Calculated properties

At the r2SCAN + defect scattering theory level, Al3Ni5 [#65] (axes labelled so that a is shorter than b) (remark: not checked against measurements) shows a ρ_0 per at.% excess Ni (dilute limit, Ni_Al antisite, Wyckoff position 2b) of 11.4 micro-ohm cm and an off-stoichiometry residual resistivity coefficient per at.% Al excess, for Al atoms occupying 2a Ni sites at low defect concentration of 22.3 micro-ohm cm.

At the r2SCAN + defect scattering theory level, Ni3Si [Pm-3m] (remark: not checked against measurements; it's magnetic in only some functionals) shows a Δρ_0 per at.% excess Ni, Ni_Si antisite-compensated, dilute limit of 61.1 micro-ohm cm.